Simulation summary

hexagonal Zr5Sb3O (P63/mcm, no. 193) | r²SCAN | average volume per atom 20 Å3/atom
pyroxene-type GaBiO3 | r²SCAN | κL along the highest-κ direction at room temperature (r2SCAN, BTE) 4.00 W/(m K)